DFT (r2SCAN) predicts that Rh₂Ga₂Ge (rhodium gallium germanide) in C2/m, #12 has a volume of 16 Å³ per atom. DFT (r2SCAN) gives intermetallic Zr₂Ni₂In in Cmmm, #65 a volume of 18 Å³ per atom. PET-MAD-S 1.6 (machine-learned potential) predicts that CaMg₅Se₆ (calcium magnesium selenide) in C2/m, #12 has a volume of 21 Å³ per atom. DFT (r2SCAN) predicts that intermetallic Sc₂NbZn in P4/mmm, #123 has a volume of 20 Å³ per atom. PET-OMat-S (machine-learned potential) gives Sn₉Ge₃Si₈ in C2, #5 a volume of 28 Å³ per atom. MACE-MPA-0 (machine-learned potential) predicts that BaNiSb in P213 has a volume of 28 Å³ per atom. SCAN+rVV10 gives MnMg₂I₄Br₂ in C2/m, #12 a volume of 32 Å³ per atom. BLYP gives ScLiHfSe₄ (scandium lithium hafnium selenide) in Imma, #74 a volume of 26 Å³ per atom. DFT (r2SCAN) gives intermetallic Co₄NiCu in P3m1, #156 a volume of 11 Å³ per atom. MACE-MPA-0 (machine-learned potential) gives intermetallic TiNi₂Al₅ in I4/mmm, #139 a volume of 14 Å³ per atom. PET-OMat-S (machine-learned potential) gives intermetallic La₄PtPd₃ in Pmm2, #25 a volume of 26 Å³ per atom. DFT (PBEsol) predicts that MoGaO₄ (molybdenum gallium oxide) in I4₁md, #109 has a volume of 11 Å³ per atom. DFT (PBEsol) predicts that BaMnRuP₂ (barium manganese ruthenium phosphide) in I4̄m2, #119 has a volume of 19 Å³ per atom. hybrid DFT (HSE06) gives Ba₂CaUO₆ (barium calcium uranium oxide) in P2₁/c, #14 a volume of 16 Å³ per atom. PET-OMat-S (machine-learned potential) gives Mg₂NiO₄ (magnesium nickel oxide) in Cmmm, #65 a volume of 10 Å³ per atom. DFT (r2SCAN) gives TcRb₂Cl₂Br₄ in I4/mmm, #139 a volume of 30 Å³ per atom.